{"formula": "copper interstitial in amorphous Ta36Si14N50", "case": "largest-void insertion with ionic relaxation, mean of the per-site values", "xc": "r²SCAN", "remark": "a learned potential made the glass", "Bader charge of Cu (at rest) [e]": 0.34, "Bader volume of Cu (at rest) [Å³]": 12.5, "magnetic moment of Cu (at rest) [μB]": 0.0, "distance from Cu to its nearest atom (at rest) [Å]": 1.98}
{"formula": "an adlayer of PF3 on Al/Co-terminated CoAl(110)", "case": "0.91 nm² cell", "xc": "rev-vdW-DF2", "work function (4.4 per nm²) [eV]": 5.53, "mean Bader charge per adsorbate (4.4 per nm²) [e]": -0.14, "work function (5.5 per nm²) [eV]": 5.52, "mean Bader charge per adsorbate (5.5 per nm²) [e]": -0.20}
{"formula": "free-standing TiS3 monolayer with S at the Ti site", "xc": "HSE06", "most stable charge with Fermi level in mid gap [e]": 0.00, "only stable charge [e]": 0.00}
{"formula": "interstitial C at the coincidence interface of B20 CoSi(001) with Ti-terminated TiN(111)", "case": "one solute atom per 1.15 nm², matched at 6:15 surface cells, rotated by 0°, TiN strained by 1.5% and -2.4%", "xc": "RPBE", "remark": "the same calculation in r2SCAN missed its lab check; an idealized interface, with no sites tried inside the TiN; the interface was relaxed in a higher electronic state; the conductor would break within itself first", "Rice-Wang change in the work of separation per solute atom (negative if embrittling) (solute on the CoSi fracture surface) [eV]": 1.16}
{"formula": "amorphous In-Ga oxide (In:Ga = 3:1)", "case": "O atom (bonded to 1 In and 2 Ga at 1.87 to 2.35 Å), defect-free, quenched sample 1", "xc": "LAK on r2SCAN geometries", "remark": "such values missed their lab check; a learned potential made the glass", "quadrupole coupling C_Q of ¹⁷O [MHz]": 4.24}
{"formula": "clean β2(2×4)-reconstructed InAs(001)", "case": "reaction AsH3(g) → AsH2* + H* (dissociative adsorption) at the two atoms of one dimer (bare As and bare As), outermost-layer dimer, 2.96 nm² slab cell", "xc": "r2SCAN+rVV10", "length of the new As-As bond in the product [Å]": 2.44, "length of the new H-As bond in the product [Å]": 1.51}
{"formula": "bare W(110)", "case": "reaction Mo(CO)6 → Mo(CO)5* + CO* at a full inhibitor layer of butanal (bound by butanal → C4H7O* + ½ H2; 4.0 per nm²), 1.48 nm² cell", "xc": "optB88-vdW//r2SCAN+rVV10", "remark": "not checked against measurements; from a constrained structure, not a true saddle; the inhibitors move aside, over an unknown barrier", "transition-state energy (relative to the separated reactants) [eV]": 0.86, "activation barrier (from the adsorbed state) [eV]": 1.39, "shift of the transition-state energy by the inhibitor (inhibited less uninhibited surface, each at its best site) [eV]": 5.37}
{"formula": "the reactant complex of the gas-phase oxidative addition Ni(PF3)3 + NH3 → NiH(NH2)(PF3)3", "case": "singlet", "xc": "PW6B95-D3(BJ)//ωB97X-D3(BJ)", "remark": "not checked against measurements", "enthalpy at 298 K relative to the separated reactants [kJ/mol]": -87.7}
{"formula": "amorphous Si3N4 with surface densities of 4.3 NH2 and 4.3 NH per nm²", "case": "Mo(C6H6)2 adsorbed, slab cell with a surface area of 1.16 nm²", "xc": "ωB97M-V//r2SCAN+rVV10", "remark": "not checked against measurements; a structure isn't fully relaxed; one patch of a glass that a learned potential made; the slab has a lower form", "molecular adsorption energy (negative if bound) [eV]": -0.94}
{"formula": "gaseous As(O)H", "case": "name: hydridooxoarsenic", "xc": "ωB97X-D3(BJ)", "zero-point energy [eV]": 0.245}
{"formula": "BC adsorbed on Si-terminated NiSi2(111)", "xc": "RPBE//rev-vdW-DF2", "remark": "the same calculation in rev-vdW-DF2 missed its lab check", "formation energy (against BH3(g), CH4(g) and H2(g)) [eV]": 2.55}
{"formula": "Ge-H cleavage reaction between F⁻(aq) and the GeH(SiH3)2-H cluster model of SiGe", "case": "3 additional explicit waters, etchant concentration 1 mol/L, direct mechanism with no adduct formation, alternative to the lowest-energy path located", "xc": "r2SCAN-D4/SMD//B3LYP-D4", "remark": "this method missed its lab check; ωB97M-V's barriers for Ge and SiGe are far above those from measured etch rates", "Gibbs energy barrier at 25 °C (largest rise from the reactants or any minimum reached first) [kJ/mol]": 176.1}
{"formula": "Ca5Pt3", "sg": "I4/mcm, No. 140", "case": "structure optimized with r2SCAN", "xc": "PBEsol", "product ρλ of resistivity and mean free path (constant mean free path, along a) [×10⁻¹⁶ Ω m²]": 37.8, "product ρλ of resistivity and mean free path (constant mean free path, along c) [×10⁻¹⁶ Ω m²]": 28.2, "product ρλ of resistivity and mean free path (constant mean free path, from the conductivity's mean over directions) [×10⁻¹⁶ Ω m²]": 34.0}
{"formula": "SiO2", "case": "O recoil, α-quartz form, 0 K, 180-atom system, one knock-on event transferring 35.7 eV in the [-0.37 -0.63 1 -0.83] direction to an atom with 2 bonded Si neighbours, aimed 23° away from one, initial line of flight missing the Si site 1.5 Å ahead by 0.6 Å", "xc": "r2SCAN molecular dynamics", "number of vacant O sites left": 0.00, "number of vacant Si sites left": 0.00, "number of atoms left out of place (interstitial, shifted or on another element's site)": 3, "number of atoms that took a like atom's site": 0.00, "final distance of the struck atom from its site [Å]": 1.9}
{"formula": "an isolated pair of neutral Rb and Rh atoms", "case": "lowest electronic state found, spin-unrestricted", "xc": "scalar-relativistic r2SCAN", "net number of unpaired spins (0.3 Å apart)": 0.00, "net number of unpaired spins (0.35 Å apart)": 2, "net number of unpaired spins (0.45 Å apart)": 2, "net number of unpaired spins (0.5 Å apart)": 2, "net number of unpaired spins (0.7 Å apart)": 0.00, "net number of unpaired spins (0.8 Å apart)": 0.00}
{"formula": "alpha-Al2O3", "case": "fluorine–carbon complex (F_O–C_Al), charge 0, C1 symmetry, atom: the defect's F, with 3 Al as neighbours", "xc": "r²SCAN", "single-atom (Einstein) wavenumber (stiffest axis, with all other atoms held) [cm-1]": 476, "single-atom (Einstein) wavenumber (middle axis, with all other atoms held) [cm-1]": 370, "single-atom (Einstein) wavenumber (softest axis, with all other atoms held) [cm-1]": 301}